Compound, Symmetry, Case, Method, Remark, Result
amorphous oxide of In and Zn in the atomic ratio 2:1, -, "O atom (bonded to 2 In and 1 Zn; 3.48 Å from the defect) at an O vacancy (charge 0; the missing O was bonded to 3 In and 1 Zn; nearest metals In at 1.7 Å, Zn at 1.8 Å, In at 2.2 Å, In at 3.0 Å and In at 3.3 Å)", LAK on r2SCAN geometries, such values missed their lab check; a learned potential made the glass; it may ionize in a larger cell, NQCC C_Q for ¹⁷O 2.64 MHz
Rh, -, Ge at a substitutional site, GGA-PBEsol, this method missed its lab check, "principal value of the isotropic elastic dipole tensor, P (positive = expansive) 0.8 eV"
gas-phase ligand exchange Cu(dmap)2 + SiH2Cl2 → Cu(dmap)Cl + SiH2ClOCH(CH2N(CH3)2)(CH3), -, dmap: 1-dimethylamino-2-propoxide, ωB97M-V//ωB97X-D3(BJ), not checked against measurements, "enthalpy of reaction at 298 K -36.2 kJ mol⁻¹; ΔG_rxn (100 °C, 1 bar) -46.5 kJ mol⁻¹; ΔG_rxn (200 °C, 1 bar) -49.4 kJ mol⁻¹; ΔG_rxn (300 °C, 1 bar) -52.2 kJ mol⁻¹; ΔG_rxn (400 °C, 1 bar) -55.0 kJ mol⁻¹"
a free-standing (010) film of 6 cation layers cut from polar orthorhombic (Pca21) Hf0.5Zr0.5O2, -, "polar axis c, Hf and Zr in alternate planes, with 1 × (O replaced by 2 Cl) on each face per 27 Å² cell", r2SCAN+rVV10, not checked against measurements, average cation Bader charge in cation layer 1 from the surface (averaged over both surfaces) 2.57 e; average cation Bader charge in cation layer 2 from the surface (averaged over both surfaces) 2.67 e; average cation Bader charge in cation layer 3 from the surface (averaged over both surfaces) 2.67 e
CuAl2, I4/mcm, Cl trapped at a vacancy of Cu, r2SCAN+rVV10 on rescaled r2SCAN geometries, not checked against measurements, base-10 logarithm of the number of vacancies per host atom needed to bind half of the chlorine atoms at 100 °C -11.3; base-10 logarithm of the number of vacancies per host atom needed to bind half of the chlorine atoms at 400 °C -6.9; base-10 logarithm of the number of vacancies per host atom needed to bind half of the chlorine atoms at 800 °C -4.9
a-InGaZnO4 at a low density of 5.24 g/cm³, -, "Zn atom (bonded to 4 O at 1.86 to 2.05 Å), defect-free, melt-quenched sample 4", r²SCAN, such values missed their lab check; a learned potential made the glass, ⁶⁷Zn quadrupolar coupling constant C_Q -25.5 MHz; quadrupole asymmetry parameter η 0.04
"(2×2)-O/Ru(0001) (0.25 ML, hcp hollow)", -, "Cl atom (bonded to 3 Ru of the surface; one of 2 alike) of reacted GeCl4 (split into Cl2Ge (on O and Ru) and 2 × Cl (on Ru)), coverage = 0.99/nm2", r2SCAN ΔSCF on r2SCAN+rVV10 geometries, not checked against measurements; other products may be lower, "Cl 2p3/2 XPS chemical shift referenced to Cl bonded to Ge in the free GeCl4 molecule after addition of the adsorbate-free surface's work function -2.88 eV; Cl 2p3/2 BE shift, initial-state part (adsorbate-free surface WF added, reference: Cl bonded to Ge in gas-phase GeCl4) 0.34 eV; screening term in ΔEB(Cl 2p3/2) relative to Ge-bound Cl in GeCl4(g), with the adsorbate-free work function φ added to the Fermi-referenced EB -3.22 eV"
amorphous In-Ga oxide (In:Ga = 1:5), -, "Ga atom (bonded to 4 O; 3.14 Å from the defect) at interstitial H (charge -1; as H on metal; nearest metals Ga at 1.7 Å, In at 2.3 Å, Ga at 2.5 Å, In at 2.8 Å and In at 3.1 Å)", r²SCAN, "not checked against measurements; a learned potential made the glass; usually not the lowest form at this charge; without the cell's charged background, about 0.2 eV higher per unit of positive charge; with the core hole its sign may differ", initial-state Ga 1s core-level shift (CLS) from the mean Ga binding energy in the defect-free film 0.00 eV; initial-state ΔBE(Ga 1s) vs. the same atom without the defect -0.05 eV
gas-phase reaction GaH2Cl → GaH + HCl, -, -, transition-state theory on ωB97M-V//PBE0-D3(BJ), not checked against measurements, decadic logarithm of k∞ in s⁻¹ at a temperature of 200 °C -11.3; decadic logarithm of k∞ in s⁻¹ at a temperature of 300 °C -6.9; decadic logarithm of k∞ in s⁻¹ at a temperature of 400 °C -3.8
"hydroxylated monoclinic ZrO2(-111), with 4.5 bridging OH per nm²", -, "surface O atom (bonded to H and Zr; accepting an H bond from O; 0.8 Å above the adsorbate-free surface's top heavy atom) beside intact adsorbed EtOH, coverage 0.75 per nm²", r2SCAN on r2SCAN+rVV10 geometries, a bond of the surface opens, "ground-state QTAIM charge of O -1.30 e; Q_Bader of O (final state, incl. core-hole charge) -0.80 e"
"NH2- and NH-covered beta-phase Si3N4(0001) (6.0 and 6.0 per nm², respectively)", -, "Cl atom (in Cl4Si2; bonded to Si; Cl-Si 2.11 Å; one of 3 alike) of the adsorbed product of the step N-H* + N-Si(SiCl3)Cl2* → (N)2Si(SiCl3)Cl* + HCl (earlier: Si2Cl6 binds at N-H and loses Cl as HCl; SiCl3 = trichlorosilyl), coverage = 0.67/nm2", PBEsol ΔSCF on r2SCAN+rVV10 geometries, not checked against measurements; the product may have lower forms, Cl 2p3/2 CLS vs. Si-bonded Cl in gas-phase Si2Cl6 -3.25 eV
aqueous [La(NH3)(H2O)7]³⁺, -, "square antiprismatic, singlet", ωB97M-V/SMD//B3LYP-D4 with 12 explicit outer waters, -, total intrinsic atomic orbital (IAO) charge on the outer waters 0.65 e
"O-covered Mo(110) (0.50 ML, threefold sites, 2×1)", -, "surface Mo atom (bonded to O and 10 Mo, and to O of the adsorbate; 1.1 Å below the adsorbate-free surface's top heavy atom; one of 2 alike) beside intact adsorbed MoO2Cl2, coverage = 0.89/nm2", RPBE ΔSCF on r2SCAN+rVV10 geometries, "its lab check passed, but had no case like this; partly dissociated, with a bond stretched by over 18%", Mo 3d5/2 core-electron binding energy (CEBE) from EF on a scale anchored to one measured line 228.15 eV; Mo 3d5/2 BE shift from the substrate signal 0.25 eV
cristobalite-like GeSe2, No. 122, Zr incorporated on the Ge sublattice, DD-RSH-CAM, a further charge may be stable, lowest charge state that is stable -2 e
"BPSG (Si28B6P4O75 model, Si:B:P = 14:3:2)", -, "one Cl2 molecule, migration saddle point at a single cell's bottleneck, within a ring of 11 Si, 2 B, 1 P and 14 O, nearest atom of the unperturbed glass 1.82 Å from the center, Cl–O the shortest contact at 2.68 Å", r2SCAN+rVV10, the glass is a bond-switching model, "highest harmonic frequency of the guest (host atoms fixed) 570 cm⁻¹; 2nd largest harmonic wavenumber of the guest species with the host immobilized 210 cm⁻¹; guest harm. vib. freq. (3rd highest, glass fixed) 150 cm⁻¹; 4th highest harmonic vibrational wavenumber of the guest in the rigid glass 120 cm⁻¹; 5th highest harmonic vibrational wavenumber of the guest in the rigid glass 80 cm⁻¹"
CCC adsorbed on Al/Rh-terminated RhAl(110), -, -, rev-vdW-DF2, -, "shortest interfacial C–Al bond, adsorbate C to surface Al 2.02 angstrom; shortest interfacial C–Rh bond, adsorbate C to surface Rh 2.15 angstrom; internal C-C bond length of the adsorbate 1.35 angstrom"